First-principles data

We ran ωB97M-V//ωB97X-D3(BJ) on gaseous Pd(CO)4 (name: tetracarbonylpalladium) and found that its proportion of Pd 4d character in the vertically ionised molecular orbital is 62 %, its proportion of C 2s character in the vertically ionised molecular orbital is 15 %, its proportion of C 2p character in the vertically ionised molecular orbital is 13 %, its proportion of O 2p character in the vertically ionised molecular orbital is 7 % and its r_rms of the orbital vacated on vertical ionisation is 1.5 Å.